gaseous SnMe3Ph, name: trimethyl(phenyl)tin
functional: G0W0@ωB97X-D3(BJ)//ωB97X-D3(BJ)
remark: not checked against measurements
BE of occupied level 8 (levels counted from the highest, degeneracies grouped): 14.1 eV
BE of occupied level 9 (levels counted from the highest, degeneracies grouped): 14.3 eV
BE of occupied level 10 (levels counted from the highest, degeneracies grouped): 14.8 eV
BE of occupied level 11 (levels counted from the highest, degeneracies grouped): 14.9 eV
BE of occupied level 12 (levels counted from the highest, degeneracies grouped): 15.5 eV
BE of occupied level 13 (levels counted from the highest, degeneracies grouped): 17.1 eV

polar Pca2₁ phase of HfO₂ with 6.25 cat.% Mg and compensating vacancies on 3.12% of O sites, uniform switching with polar-spacer interchange, (111) film, ε_biax = 0%, one quasirandom Hf₃₀Mg₂O₆₂ cell
functional: r2SCAN+rVV10
remark: the band's highest image may be no saddle; another path to the same state is lower
transition-state cell volume normalised by the number of cation sites: 34.33 Å^3
calculated E_gap (at the transition state): 4.30 eV

F⁻-induced rupture of the Si–Si bond in the model SiGe cluster SiF₃-Si(SiH₃)(GeH₃)₂ in water, associative attack at 1 molar etchant, with 3 more water molecules included explicitly
functional: r2SCAN-D4/SMD//B3LYP-D4
remark: this method missed its lab check; the change with temperature is unreliable
log10 of the Eyring rate constant per bond (s⁻¹) at 80 °C and 1 M etchant: 6.6

diffusion of the pair of substitutional Zn and a vacancy on Si sites in bulk tetragonal MoSi2
functional: RPBE
remark: the same calculation in r2SCAN missed its lab check
migration energy: 0.58 eV

baddeleyite (O₂Zr), Mn_Zr defect, net magnetization 1 μB (q = +2), 2 μB (q = +1)
functional: r2SCAN
remark: the spin is unsure; may be a broken-symmetry spin state; one charge would lose its carrier to a band
ΔQ (+2/+1): 1.88 amu^½ Å
max. atomic displacement, +2/+1: 0.18 Å

Si₂H₆ adsorbed on Cl-precovered Ir(111) with 7.8 Cl atoms per nm², slab cell with a surface area of 1.03 nm²
functional: rev-vdW-DF2
remark: the layer rearranges into a higher form than its reference, and a lower one may exist; a pose with a barely broken bond is lower; an adsorbed state may be short-lived; it may split as it lands; the search may have missed a lower arrangement of the layer
d(Si_ads–Ir_surf), shortest: 2.53 Å
d(H_ads–Ir_surf), shortest: 1.63 Å
longest Si–H bond in the adsorbed species: 1.80 Å
length of the Si–Si bond in the adsorbed state: 2.37 Å

gallium phosphide (GaP), Si_Ga–Si_Ga pair, charge 0, Cs symmetry, local vibrational mode: the 3rd highest of 6
functional: r2SCAN
remark: the structure may be metastable in r2SCAN
harmonic isotope shift for ²⁸Si → ³⁰Si at both Si atoms of the defect: -9.0 cm-1

amorphous Ga-Zn oxide (Ga:Zn = 1:5), O atom (bonded to 1 Ga and 3 Zn; 2.83 Å from the defect) at an O vacancy holding two H (charge 0; as two H on metals; the missing O was bonded to 2 Ga and 1 Zn; nearest metals Ga at 1.8 Å, Zn at 2.0 Å, Ga at 2.8 Å, Zn at 3.2 Å and Zn at 3.3 Å)
functional: r2SCAN
remark: such values missed their lab check; a learned potential made the glass; includes a lasting rearrangement of the glass
oxygen-17 quadrupolar coupling C_Q: -3.03 MHz
asymmetry ηQ of the quadrupole coupling tensor: 0.24

Ca-Ti co-doped h-BN-like AlN (8.33% Ca, 8.33% Ti of cation sites), constrained to be planar, εxx = εyy = -1% referred to the wurtzite phase's (0001) plane, one SQS realization, Al₄₀Ca₄Ti₄N₄₈
functional: r2SCAN+rVV10
average AIM (Bader) charge of Al: 2.52 e
average AIM (Bader) charge of Ca: 1.34 e
average AIM (Bader) charge of Ti: 2.05 e
average AIM (Bader) charge of N: -2.38 e

freestanding (011)-oriented Hf₀.₅Zr₀.₅O₂ thin film 8 cation layers thick, cut from the ferroelectric orthorhombic Pca2_1 phase, alternating hafnium and zirconium planes, polar c axis, oxygen replaced with fluorine in a 1:2 ratio, 1 O replaced for every 37 Å² of each face, faces designated by the polarization as cut
functional: one-shot HSE06 on r2SCAN+rVV10 orbitals and geometries
remark: not checked against measurements; the film left that phase as it relaxed, and what it became depends on the search; the bare film is only metastable
energy of the exchange reaction between the bare film and HF, evolving H₂O, per O replaced by 2 F (negative if exothermic): -2.987 eV

the second intermediate in the aqueous cleavage of the Si-Ge bond of Si(OH)2F-GeH3 (a cluster model of SiGe) by HF2⁻, 3 further explicit waters, etchant at 1 mol/L, associative path; at this point: with the bond broken and a new group on the center
functional: B3LYP-D4/C-PCM
Si–Ge distance to the leaving group: 4.239 Å

Ti in place of one Si atom in the top plane of the Si/Ti-terminated TiSi(210) surface, lattice parameters b < c < a
functional: BEEF-vdW on rescaled rev-vdW-DF2 geometries
remark: the same calculation in rev-vdW-DF2 missed its lab check on pure metals
formation energy of substitutional Ti on the Si site (referenced to the elemental solids): 2.48 eV
impurity segregation energy, E(this site) − E(same site type 5.0 Å deep): -0.17 eV

H-terminated Si(110) (one H per surface Si atom), etch step (*Si)(*SiH)Si(OH)2 + H2O(g) + H2O(g) → (*Si)Si(OH)3 + *SiH2 + H2O(g) (H2O breaking the Si-Si chain bond, with a second H2O as the proton's relay; once the site has reacted with 1 H2O), A_cell = 1.25 nm²
functional: HSE06-D3(BJ)//r2SCAN+rVV10 with a ωB97M-V cluster correction
remark: not checked against measurements
pre-reaction coadsorption energy of the two molecules (negative values indicate binding): -0.89 eV
ΣE(isolated products) − ΣE(isolated reactants): -0.44 eV
ΔE (separated reactants → adsorbed products): -0.59 eV
E_des of the gaseous product: 0.15 eV

SiIN(CH₃)₂(ads) on Ti₅Si₃(0001) with Si/Ti termination
functional: optB88-vdW//rev-vdW-DF2
remark: the same calculation in rev-vdW-DF2 missed its lab check; the program warned about an electronic state
E_f vs. CH₄(g), NH₃(g), SiH₄(g), HI(g) and H₂(g): -1.98 eV

amorphous Al₂O₃ with an amorphous ZrO₂ overlayer, Zr atom (bonded to 6 O at 2.04 to 2.35 Å; 2.3 Å from the defect's centre; 4.2 Å into the amorphous ZrO2 from the interface) at an O vacancy (charge 0; 5.6 Å into the amorphous ZrO2 from the interface) in a stack
functional: HSE06 ΔSCF
remark: atoms' shifts narrowly missed their lab check; one small model of the interface
Zr 3d BE shift (reference: mean peak position inside the amorphous ZrO₂, defect absent): -1.38 eV

bare Mo(110), loss peak (mostly the Si-H stretch of SiH bonded to three Mo) in the infrared difference spectrum (after less before, reacting groups only, field normal to the surface, 20 cm-1 line width) of the step Cl* + SiH3* → SiH3Cl (earlier: SiH3Cl dissociates at its bond to Cl), 1.1 nm² cell
functional: r2SCAN+rVV10
remark: not checked against measurements; the product may have lower forms
IR band strength lost per cell, taken as that of one line with the same peak amplitude: 32 km/mol

reaction Ru(CH3)Cp(CO)2* → Ru(CH2)Cp(CO)2* + H* on Ru(0001) precovered with 7.5 CO per nm², slab cell with a surface area of 1.59 nm²
functional: RPBE//rev-vdW-DF2
remark: the reactant is unbound in this method, so this means little
activation barrier relative to the adsorbed reactant: 0.48 eV

H-terminated InN(0001) apart from the reaction site, reaction AlCH3(g) + NH2* → NH(AlH(CH3))* (insertion in a surface bond) at a surface In atom, H on 3 of every 4 surface atoms, including a neighbouring In, 1.30 nm² slab cell
functional: r2SCAN+rVV10
remark: not checked against measurements; its electronic state is in doubt; the path was followed in a higher electronic state; the surface has already gained unpaired spins; the surface rearranged as it relaxed
activation barrier relative to the adsorbed state: 1.48 eV

gaseous Nb(SiH3)F4, name: tetrafluoro(silyl)niobium
functional: CCSD(T)//ωB97X-D3(BJ)
remark: not checked against measurements
first vertical ionization energy: 10.40 eV
adiabatic ionisation energy to the rearranged cation: 7.86 eV
EA_v: 1.26 eV
electron affinity E(optimized neutral) − E(optimized anion): 2.12 eV
E(neutral) − E(anion) at the anion's equilibrium geometry: 2.74 eV

amorphous In-Ga-Zn-O (In:Ga:Zn = 1:4:1), O atom (bonded to 2 Ga and 1 Zn at 1.80 to 1.98 Å), defect-free, melt-quenched sample 4
functional: LAK on r2SCAN geometries
remark: such values missed their lab check; a learned potential made the glass
oxygen-17 quadrupolar coupling C_Q: 2.15 MHz

SiO₂(101) (α-cristobalite, 4.9 single silanols/nm²), band of the antisymmetric Si-O stretch of O bonded to two Si (one mode per cell) at the reacting site after the step O-H* + SiMe3(NC4H8) → O-SiMe2(NC4H8)* + CH4, 1.6 nm² per periodic cell
functional: r2SCAN+rVV10
remark: not checked against measurements; the product may have lower forms
infrared band strength per cell for out-of-plane polarisation: 190 km/mol

Ti substituting for Ni at the Σ5 (310)[001] symmetric tilt grain boundary in fluorite NiSi₂, solute on the Ni site 2.2 Å away from the interface plane, boundary area of 0.92 nm² per solute atom
functional: r2SCAN
remark: not checked against measurements
segregation energy from its most stable form, off the lattice sites beside an empty Ni site, in bulk NiSi2 (negative if bound): -0.20 eV

β-Si₃N₄(0001) surface terminated with 6.0 F and 6.0 NH per nm², ligand transfer F* + AlCl2(CH3) → Cl* + AlFCl(CH3), which hands Cl to a top Si atom (originally bonded to 3 N and 1 F), 1.50 nm² slab cell
functional: ωB97M-V//r2SCAN+rVV10 with a CCSD(T) cluster correction
remark: not checked against measurements
initial-state adsorption energy E_ads (negative values indicate binding): -0.94 eV
energy change of reaction, separated reactants to products after desorption: 0.38 eV
ΔE_rxn (separated reactants → adsorbed products, before desorption): -0.61 eV
energy change on desorption of the gaseous product: 0.99 eV

In substituting for Si near the a-SiO₂/a-InGaZnO₄ interface, 5.5 Å deep in the a-SiO₂ layer measured from interface 1, bonded to 4 O
functional: HSE06
remark: one site in one model; this method missed its lab check
one third of the trace of the 17O hyperfine tensor A, atom with the most spin, charge state 0: -49.6 MHz

interstitial La in amorphous Ni₅₀Zr₅₀, starting positions at the largest voids, after relaxation, mean over sites
functional: RPBE on r2SCAN geometries
remark: not checked against measurements; a learned potential made the glass
heat of solution relative to bulk La: 1.09 eV

cubic C (space group Fd3̄m, #227), Zn_C defect, charge state 0, 2 unpaired spins
functional: HSE06 (partly with r2SCAN force constants) + T-matrix
remark: not checked against measurements; leaves out scattering by the defect's spin or reorientation; rough, as its spin state depends on the k-points
f_res,min from the phonon scattering phase shifts, sharp or broad resonance: 4.8 THz

the reactant complex of the gas-phase abstraction Al(CH3)2Cl + GeH3 → Al(CH3)2 + GeH3Cl, doublet
functional: ωB97M-V//ωB97X-D3(BJ)
remark: not checked against measurements
H_rel (298 K, separated reactants as zero): -22.0 kJ/mol

amorphous InZnO_x (In/Zn = 1/3), O atom (bonded to 1 In and 3 Zn; 3.21 Å from the defect) at interstitial H (charge -1; as H on metal; nearest metals In at 1.8 Å, Zn at 2.5 Å, Zn at 2.6 Å, Zn at 2.7 Å and Zn at 3.2 Å)
functional: LAK on r2SCAN geometries
remark: such values missed their lab check; a learned potential made the glass; usually not the lowest form at this charge
oxygen-17 quadrupolar coupling C_Q: -2.27 MHz

B1 PbS, Cu_Pb defect
functional: r2SCAN+rVV10 with HSE06 band edges
remark: this method missed its lab check
maximum stable charge state, q_max: 0.00 e
lower limit of the stable charge states: -1 e

SiH₂I₂* → SiHI₂* + H* step on a CoSi(100) slab with Co/Si termination and 2.6 acac per nm² already adsorbed, 1.56 nm² cell, acac: acetylacetonate
functional: harmonic transition-state theory on rev-vdW-DF2
remark: this method missed its lab check on clean surfaces' barriers
log10 kb (s⁻¹ per site, unit coverages) at 300 °C: 10.4
log10 of the unblocked reaction probability per gas-surface encounter at 300 °C (no blocking by the layer): 0.0

amorphous InZnO_x (In/Zn = 1/5), Zn atom (bonded to 4 O; to 5 O without the defect; 2.50 Å from the defect) at an O vacancy (charge 0; the missing O was bonded to 4 Zn; nearest metals Zn at 1.6 Å, Zn at 1.7 Å, Zn at 1.8 Å, Zn at 2.5 Å and In at 3.0 Å)
functional: r2SCAN
remark: such values missed their lab check; a learned potential made the glass; it may ionize in a larger cell
⁶⁷Zn quadrupole coupling C_Q (eQV_zz/h): -19.3 MHz
asymmetry ηQ of the quadrupole coupling tensor: 0.79

reaction Si(OH)₃-OZr(OH)₃ + H₃PO₄ (aqueous Si–O cleavage, Zr silicate cluster model), associative attack at 1 molar etchant, with 3 more water molecules included explicitly
functional: r2SCAN-D4/SMD//B3LYP-D4
remark: this method missed its lab check; includes the metal's uptake of water; the metal may hold too few waters; forms with a further bridge, which can be much lower, were left out
ΔG of the product complex vs. separated reactants (25 °C): -37.8 kJ/mol